Simulation summary

[PBE] copper zinc tin selenide (Cu₂ZnSnSe₄) [Pmm2, No. 25]: energy relative to the I4̄2m ordering = 23.26 meV/atom
[LDA] ordered AlP₀.₂₅As₀.₇₅ [Pmm2, No. 25] (remark: doubtful: it includes the strain energy of another functional's geometry): energy relative to the I4̄2m ordering = 0.702 meV/atom
[PET-MAD-S 1.6+D3(BJ) (machine-learned potential)] SrPbTi₂O₆ (strontium lead titanium oxide) [P4/mmm, No. 123], P4/mmm-type order, 33% pairs of dissimilar atoms (remark: doubtful: the cell's symmetry or starting geometry may have kept it from a lower structure): energy relative to the I4̄2m ordering = -0.009 meV/atom
[LDA] HgCu₂SiTe₄ [C2, No. 5]: energy relative to the I4̄2m ordering = 16.20 meV/atom
[PBE] In4As3Sb [Pc] (remark: doubtful: it includes the strain energy of another functional's geometry): energy relative to the I4̄2m ordering = 0.921 meV/atom
[r2SCAN] CaZn₃O₄ (calcium zinc oxide) [Fmm2, No. 42], I4̄ configuration: energy relative to the I4̄2m ordering = 0.000 meV/atom